First-principles data

* 3R-niobium disulfide, uniaxial strain ε = +2% along [11-20]: r²SCAN+D3(BJ) mean transverse strain ε_trans -0.469 %
* Cu7Ti2 (space group Fmmm): r2SCAN meta-GGA DOS near E_F (about ±0.2 eV) 0.637 states/eV per atom
* BaCs2Te2 (space group Ibam): r2SCAN meta-GGA m_h* (harmonic average over directions) 1.135 m₀
* Hf2VTiO8 (space group C222): PET-OMat-S (machine-learned potential) mean atomic volume 13 Å³/atom
* RuFeIr4 (space group Pmmm): SevenNet-0 (machine-learned potential) (remark: without LO-TO splitting) highest Γ-point phonon frequency 163 cm⁻¹
* Lu2SSe2 (space group Immm): HSE06 hybrid DFT theoretical direct gap E_g,dir 2.312 eV
* Bi2ScS4Cl (space group C2/m): HSE06 hybrid DFT theoretical direct gap E_g,dir 2.890 eV
* AgBaO4P (space group P-42c): SevenNet-0+D3(BJ) (machine-learned potential) formation energy per atom -2.1 eV per atom
* Chevrel-phase Mo3Te4, -0.8% biaxial strain parallel to (11-20): DFT-LDA theoretical band gap E_g 0.0 eV [expt.: unstrained Mo3Te4 (hR15, R-3): band gap = 0 eV (a metal, no gap)]
* C26H8F4N4S2 (space group P2_1/c), 1.5 GPa: r²SCAN+D3(BJ) (remark: doubtful) effective mass of electrons 1.50 m₀
* AlCu6Ti5 (space group Immm), -0.8% biaxial strain parallel to (010): r2SCAN meta-GGA cell parameter a 4.165 angstrom, length of lattice vector b 6.503 angstrom, lattice constant c 12.37 angstrom, crystallographic density D_x 6.419 g/cm³, average distance from each atom to its closest neighbor 2.561 angstrom, shortest Ti nearest-neighbour distance 2.566 angstrom
* ScMnAsO (space group P4/nmm), spins up-down-up-down: r2SCAN meta-GGA magnetization M 0.0 μ_B/atom
* Fe2InTi (space group P4/mmm): r2SCAN meta-GGA (remark: doubtful) DOS near E_F (about ±0.2 eV) 0.714 states/eV per atom, average v_F 2.778 10⁵ m/s, spin polarisation in the vicinity of the Fermi level -30.53 %, G_VRH 59.46 GPa, E_VRH 149.9 GPa, elastic constant C11 148.4 GPa
* B2 RuTi (space group Pm-3m), +6.75% shear deformation between [110] and [001]: AM05 DOS near E_F (about ±0.2 eV) 0.255 states/eV per atom, average v_F 7.312 10⁵ m/s, E_strained − E_unstrained 18.57 meV atom⁻¹, shear stress σ_s 6.377 GPa
* Ti2Te3 (space group R-3): PBEsol+DMFT long-time d-shell moment in the paramagnet (maximum over sites) 0.391 Bohr magnetons, largest instantaneous d-shell moment m_inst 1.654 Bohr magnetons, quasi-particle mass in units of the bare band mass 1.338
* NiPbTi (space group F-43m), constrained to the TiPtPb lattice: HSE06 hybrid DFT theoretical direct gap E_g,dir 1.304 eV, largest local magnetic moment (spin contribution) 0.000 Bohr magnetons
* CuPt6Zr (space group P4/mmm): r²SCAN+rVV10 DOS near E_F (about ±0.2 eV) 0.828 states/eV per atom
* CsO2Cl (space group Cmcm), +3% biaxial strain in the (100) plane: mTASK theoretical band gap E_g 4.7 eV
* AgHfScTe4 (space group Imma): DFT-LDA (remark: doubtful: it includes the strain energy of another functional's geometry) formation energy per atom -0.7 eV per atom
* InNiPdSn (space group P4mm): r2SCAN meta-GGA mean atomic volume 18 Å³/atom
* CuIn3Rh (space group I4mm): PET-OMat-S (machine-learned potential) elastic constant C11 86.21 GPa, elastic constant C12 60.01 GPa, elastic constant C13 61.69 GPa, elastic constant C33 95.76 GPa, elastic constant C44 -368.7 GPa
* AlCoRuV (space group P4mm): r2SCAN meta-GGA mean atomic volume 13 Å³/atom
* AlCu5Ru (space group R3m): HSE06 hybrid DFT DOS near E_F (about ±0.2 eV) 0.449 states/eV per atom
* CTe2 (space group P42/mnm): HSE12s effective mass of electrons 0.59 m₀
* HfS4Se4Ti2Zr (space group C2/m), 2 GPa: r²SCAN+D3(BJ) maximum distance from Se to its first-shell neighbors 2.645 angstrom, change in cell volume -5.051 %
* Nb3V4 (space group R-3m): r2SCAN meta-GGA crystallographic density D_x 7.447 g/cm³, average distance from each atom to its closest neighbor 2.628 angstrom, cell parameter a 4.431 angstrom, lattice constant c 18.98 angstrom, mean Nb-site bond distance (CN = 8) 2.733 angstrom
* Ga2In3N7Sc2 (space group I4mm): DFT-LDA (remark: doubtful: it includes the strain energy of another functional's geometry) formation energy per atom -0.9 eV per atom
* GeIn2O6Pt (space group R3), uniaxial strain ε = +1.2% along [0001]: DFT-LDA E_strained − E_unstrained 0.557 meV atom⁻¹, σ_uniaxial (tensile > 0) 1.275 GPa
* NiWO4 (space group P2/c), +3% uniaxial strain along [010]: WC magnetization M 0.3 μ_B/atom
* Fe (space group Fm-3m), spins parallel: r2SCAN meta-GGA DOS near E_F (about ±0.4 eV) 0.865 states/eV per atom, spin polarisation in the vicinity of the Fermi level -69.26 %, largest local magnetic moment (spin contribution) 2.909 Bohr magnetons [expt.: Fe (fcc, Fm-3m): ordered moment = 0.7 μB (for Fe, metastable fcc phase)]
* CsCuF4 (space group P4/mmm): MS-PBEl DOS near E_F (about ±0.2 eV) 0.230 states/eV per atom
* NiPd2Si4 (space group C2/m), uniaxial strain ε = +1.6% along [100]: HSE06 hybrid DFT theoretical band gap E_g 0.0 eV